HSE06 run on N on O's site near the interface of Al2SiO5 on GaN(0001), 0.8 Å into the amorphous Al2SiO5 from interface 1, the Ga face, (0001), of GaN against Al2SiO5, at a site bonded to 2 Al + 1 Ga (remark: one site in one model; not converged with the cell's size; this method missed its lab check) finished: transition level above valence band of GaN (+2/0) = 1.26 eV, transition level below conduction band of GaN (+2/0) = 1.95 eV, transition level above valence band of amorphous Al2SiO5 (+2/0) = 2.05 eV, transition level below conduction band of amorphous Al2SiO5 (+2/0) = 3.66 eV
PBEsol run on H-terminated diamond(111) (one H per surface C atom), band of the C-H stretch of CH bonded to three C (16 modes per cell), simulation cell of 0.9 nm² finished: mean length of the stretching bonds = 1.116 Å